Task: estimate the result of a mean-field microkinetic model on optB88-vdW//rev-vdW-DF2 (worse than guessing on published processes) for thermal ALD of MoSi2 on Si-terminated hexagonal MoSi2(10-11) from MoO2Br2, then Si2Cl6, then H2 (doses: 10 Pa for 2 s then 100 Pa for 10 s then 100 Pa for 10 s, with 5 s purges) (remark: this model missed its lab check; some by-products' volatility is assumed; saturation is unsure, as dense layers rebuild the surface; no growth of MoSi2, with solid SiO2 favoured; that may be false, as this functional puts deposition too far uphill; not yet steady).
Answer: net Mo loading per cycle at T = 200 °C 0.00 atoms/nm² and net Si loading per cycle at T = 200 °C 0.0055 atoms/nm²

Task: estimate the result of a mean-field microkinetic model on optB88-vdW//rev-vdW-DF2 (worse than guessing on published processes) for thermal ALD of Mo on Mo(111) from Mo(PhEt)2, then O3, then H2 (doses: 10 Pa for 2 s then 100 Pa for 10 s then 100 Pa for 10 s, with 5 s purges, PhEt: ethylbenzene) (remark: this model missed its lab check; the precursor already loosens a ligand as it lands; the model has no sink for the precursor's carbon, so any that stays limits growth; saturation is unsure, as dense layers rebuild the surface; unlimited, CVD-like growth from an endless supply of gas, with solid MoO2 favoured).
Answer: net Mo loading per cycle at T = 300 °C 43 atoms/nm²

Q: What does a mean-field microkinetic model on optB88-vdW//rev-vdW-DF2 (worse than guessing on published processes) give for thermal ALD of Mo5Si3 on Si-terminated Mo5Si3(110) from Mo((CH3)3CN)2(N(CH3)2)2, then SiHCl3, then H2 (doses: 10 Pa for 2 s then 100 Pa for 10 s then 100 Pa for 10 s, with 5 s purges) (remark: this model missed its lab check; growth from the precursor alone may be false; the model has no sink for the precursor's carbon, so any that stays limits growth; some by-products' volatility is assumed; saturation is unsure, as dense layers rebuild the surface; no growth of Mo5Si3, with solid Si3N4 favoured; that may be false, as this functional puts deposition too far uphill)?
A: The net Mo loading per cycle at T = 300 °C is 0.00 atoms/nm², the net Si loading per cycle at T = 300 °C is 0.019 atoms/nm², the net Mo loading per cycle at T = 400 °C is 0.00 atoms/nm² and the net Si loading per cycle at T = 400 °C is 0.00 atoms/nm².